DFT results

crystal; case; method; remark; reaction energy (from the separated reactants to the adsorbed products) [eV]
bare Mo(110) slab; "reaction Mo(CO)6 → Mo(CO)5* + CO* at a full inhibitor layer of HCOOH (bound by HCOOH → CHO2* + ½ H2; 7.2 per nm²), less one molecule per cell,, slab cell with a surface area of 1.54 nm²"; r²SCAN+rVV10; "not checked against measurements; the inhibitors move aside, over an unknown barrier"; -1.32